DFT results

Q: What does LDA give for BaCu (P6₃/mmc) (biaxially strained by +3.6% in the (112̄0) plane)?
A: The density of states within about 0.2 eV of the Fermi energy is 0.710 states/eV per atom.

Task: estimate the PBE result for HfTa₄C₂N₃ (R3m) (under 8 GPa pressure).
Answer: density of states within about 0.2 eV of the Fermi energy 0.285 states/eV per atom

Task: estimate the AM05 result for fluorite-type CoSi₂ (Fm3̄m) (biaxially strained by -2.25% in the (111) plane).
Answer: density of states within about 0.2 eV of the Fermi energy 0.330 states/eV per atom and average v_F 7.588 10⁵ m/s

Task: estimate the r2SCAN result for AlCo (R3̄m).
Answer: density of states within about 0.2 eV of the Fermi energy 0.779 states/eV per atom, average v_F 3.296 10⁵ m/s, spin polarisation near the Fermi level -63.49 % and maximum atom-resolved spin moment 1.128 μ_B